crystal & space group & system & theory & result & experimental value \\
\hline
Fe2N & Pbcn & - & DFT (PBEsol) & density 7.80 g/cm³; energy above competing phases 22 meV/atom; states at Fermi level 0.86 per eV per atom & Fe2N (phase not stated): density = 7.08 g/cm³ (X-ray density) \\
κ-Ga2O3 & Pna21 & - & DFT (r2SCAN) & density 6.13 g/cm³; cohesive energy 4.91 eV/atom & Ga2O3 (C2/m): cohesive energy = 4.94 eV per atom (heats of formation); Ga2O3 (α, R-3c): density = 6.44 g/cm³ (X-ray density) \\
orthorhombic Ge1 Mn2 Na2 Te5 & #62 & - & DFT (r2SCAN) & density 4.16 g/cm³; cohesive energy 2.95 eV/atom & - \\
tetragonal Au1 Ni2 Pd3 & #99 & - & DFT (r2SCAN) & density 12.56 g/cm³; energy above competing phases 29 meV/atom; cohesive energy 4.19 eV/atom; states at Fermi level 0.59 per eV per atom & - \\
rhombohedral Co1 Ga3 Ti2 V4 & #166 & - & DFT (r2SCAN) & density 6.65 g/cm³; energy above competing phases 111 meV/atom; cohesive energy 4.41 eV/atom; states at Fermi level 0.58 per eV per atom & - \\
triclinic Ag1 Ga1 O2 Sn1 & #1 & - & r2SCAN+rVV10 & density 7.60 g/cm³; energy above competing phases 63 meV/atom; cohesive energy 4.38 eV/atom; states at Fermi level 0.11 per eV per atom & - \\
rhombohedral C1 Cu1 & #166 & - & r2SCAN+rVV10 & density 6.21 g/cm³; energy above competing phases 40 meV/atom; cohesive energy 5.88 eV/atom; states at Fermi level 0.15 per eV per atom & C1 Cu1 (face-centered tetragonal, CaC2-like): density = 4.62 g/cm³ (pycnometry) \\
orthorhombic Ba2 Cu1 Se3 & #62 & - & DFT (r2SCAN) & density 5.44 g/cm³; energy above competing phases 55 meV/atom; cohesive energy 4.20 eV/atom; states at Fermi level 0.76 per eV per atom & - \\
BeAl2SiN4 & Pmn21 & - & DFT (r2SCAN) & density 3.25 g/cm³; energy above competing phases 25 meV/atom; cohesive energy 5.84 eV/atom & - \\
SrAuAs & P63/mmc & - & DFT (r2SCAN) & density 8.03 g/cm³; energy above competing phases -118 meV/atom; cohesive energy 3.76 eV/atom; states at Fermi level 0.03 per eV per atom & - \\
CoPd3As2 & P-62m & - & DFT (r2SCAN) & density 10.08 g/cm³; energy above competing phases 51 meV/atom; cohesive energy 4.07 eV/atom; states at Fermi level 0.45 per eV per atom & - \\
tetragonal Ag1 Mo1 Si2 & #99 & - & DFT (r2SCAN) & density 7.36 g/cm³; energy above competing phases 349 meV/atom; cohesive energy 4.46 eV/atom; states at Fermi level 0.47 per eV per atom & - \\
monoclinic Bi1 In5 Se1 & #12 & - & r2SCAN+rVV10 & density 7.09 g/cm³; energy above competing phases 50 meV/atom; cohesive energy 2.79 eV/atom; states at Fermi level 0.32 per eV per atom & - \\
ilmenite-type NiMnO3 & R-3 & - & r2SCAN+U & density 5.67 g/cm³ & - \\
orthorhombic B1 La1 Rh1 & #62 & - & DFT (r2SCAN) & density 7.49 g/cm³; energy above competing phases 205 meV/atom; cohesive energy 5.73 eV/atom; states at Fermi level 0.54 per eV per atom & - \\
TiAl3-type TaPt$_{3}$ & - & - & DFT (r2SCAN) & density 20.41 g/cm³; energy above competing phases 12 meV/atom; cohesive energy 7.01 eV/atom; states at Fermi level 0.35 per eV per atom & - \\
hexagonal Al2 N3 Na1 Zn1 & #194 & - & DFT (r2SCAN) & density 3.83 g/cm³; energy above competing phases 101 meV/atom; cohesive energy 4.33 eV/atom & - \\
Co5SiP2 & P4/nmm & - & r2SCAN+rVV10 & density 7.34 g/cm³; energy above competing phases 55 meV/atom; cohesive energy 5.03 eV/atom; states at Fermi level 0.36 per eV per atom & - \\
TlWO3 & I41/a & - & r2SCAN+U & density 9.78 g/cm³; energy above competing phases 41 meV/atom; states at Fermi level 0.18 per eV per atom & - \\
BaNb2Co2As4 & Amm2 & no spin & DFT (r2SCAN) & density 6.85 g/cm³; cohesive energy 4.56 eV/atom; states at Fermi level 0.597 per eV per atom & - \\
orthorhombic Cr1 O5 Pt1 Y1 & #19 & - & r2SCAN+U & density 7.91 g/cm³; energy above competing phases 107 meV/atom & - \\
tetragonal O17 Sb2 Sc2 Sr7 Ti4 V2 & #139 & - & DFT (r2SCAN) & density 5.15 g/cm³; energy above competing phases 37 meV/atom; cohesive energy 6.03 eV/atom; states at Fermi level 0.10 per eV per atom & - \\
Ni4SbAs3 & Pmmn & - & DFT (PBEsol) & density 8.27 g/cm³; energy above competing phases 15 meV/atom; states at Fermi level 0.55 per eV per atom & - \\
hexagonal Lu2 O5 Ru1 & #194 & - & DFT (r2SCAN) & density 8.64 g/cm³; energy above competing phases 185 meV/atom; cohesive energy 6.33 eV/atom & - \\
TiWO5 & I4/m & - & r2SCAN+rVV10 & density 5.73 g/cm³; energy above competing phases 56 meV/atom; cohesive energy 6.66 eV/atom & - \\
trigonal Fe6 In1 O18 Rh5 & #143 & - & r2SCAN+U & density 6.56 g/cm³; energy above competing phases 20 meV/atom & - \\
triclinic La1 Ni1 S5 Y1 & #2 & - & r2SCAN+rVV10 & density 4.53 g/cm³; energy above competing phases 92 meV/atom; cohesive energy 5.25 eV/atom; states at Fermi level 0.14 per eV per atom & - \\
Fe5S8 & P4332 & - & r2SCAN+rVV10 & density 3.81 g/cm³; energy above competing phases 134 meV/atom; cohesive energy 4.21 eV/atom; states at Fermi level 0.36 per eV per atom & - \\
rhombohedral Ga1 La3 P4 & #166 & - & r2SCAN+rVV10 & density 5.16 g/cm³; energy above competing phases 237 meV/atom; cohesive energy 4.99 eV/atom; states at Fermi level 0.02 per eV per atom & - \\
monoclinic Ac1 Fe1 O6 Sr1 Ta1 & #7 & - & r2SCAN+U & density 8.08 g/cm³; energy above competing phases -9 meV/atom & - \\
orthorhombic Bi1 O1 S1 & #64 & - & r2SCAN+rVV10 & density 7.86 g/cm³; energy above competing phases 115 meV/atom; cohesive energy 3.71 eV/atom & - \\
CsRb₃KBaMg₈Ga₈(NO)F₄₈·2H₂O & P1 & - & DFT (r2SCAN) & density 3.53 g/cm³; cohesive energy 4.43 eV/atom & - \\